Calculated properties

ZrHfBa2O6 (Fm-3m, No. 225), vanadium-for-Zr substitution, x_V = 14.3% by PBE (remark: doubtful: the cell's symmetry or starting geometry may have kept it from a lower structure) -> average nearest-neighbor distance at the 6-coordinate dopant site 2.009 Å